{"formula": "KNaMgGeO4", "sg": "I-4", "xc": "HSE06", "computed band gap [eV]": 5.32}
{"formula": "Li3TaSe4", "sg": "I-43m", "xc": "HSEsol", "formation energy [eV per atom]": -1.16}
{"formula": "cubic GaP", "xc": "G0W0 from r2SCAN (with r2SCAN's spin-orbit coupling added)", "computed least direct gap by G0W0 with spin-orbit coupling [eV]": 2.94, "computed excess of the least direct gap over the band gap by G0W0 with spin-orbit coupling [eV]": 0.56}
{"formula": "(001)-oriented RaRhAl4 surface", "sg": "P4/nbm", "xc": "r²SCAN", "work function [eV]": 1.93}
{"formula": "Mn4(OH)9F7·H2O", "sg": "P1", "xc": "r2SCAN+rVV10", "volume [Å³ per atom]": 9.5}
{"formula": "AgSb2O6", "sg": "Imma", "xc": "r²SCAN", "bulk modulus [GPa]": 120}
{"formula": "Sc2Ru3Si", "sg": "P63/mmc", "xc": "r²SCAN", "density [g/cm³]": 7.37, "energy above competing phases [meV/atom]": 69, "cohesive energy [eV/atom]": 5.88, "states at Fermi level [per eV per atom]": 0.65}
{"formula": "RbTaW4S10", "sg": "Amm2", "xc": "r2SCAN+rVV10", "net magnetic moment [μB per atom]": 0.00}
{"formula": "MoAs2Te2", "sg": "P3", "xc": "HSE06", "computed least direct gap [eV]": 1.28, "computed band gap with spin-orbit coupling [eV]": 1.10}
{"formula": "Sc2Hf5Nb3C10", "sg": "R-3m", "xc": "r²SCAN", "density [g/cm³]": 9.50, "cohesive energy [eV/atom]": 7.68, "states at Fermi level [per eV per atom]": 0.15}
{"formula": "(0001)-oriented YSn4Te2 surface", "sg": "P-3m1", "xc": "GGA-PBEsol", "work function [eV]": 5.66}
{"formula": "CrAs", "sg": "P63/mmc", "expt.": "CrAs (MnP type, Pnma): ordered moment = 1.7 μB (for Cr, double-helical magnetic order); CrAs (zincblende, F-43m): saturation magnetisation = 0.704 T", "xc": "r2SCAN+rVV10", "largest atomic moment [μB]": 2.80, "magnetisation [T]": 0.00, "size of the spin polarisation at Fermi level [%]": 0.00, "lead of parallel spins over the best other order [meV per magnetic atom]": -33}